Computed values

Q: What does r²SCAN+U give for CuSc3O5 [Pbam]?
A: The calculated least direct gap is 1.78 eV.

Q: What does r²SCAN+U give for Lu2Cu2O5 [No. 33]?
A: The calculated least direct gap is 2.08 eV.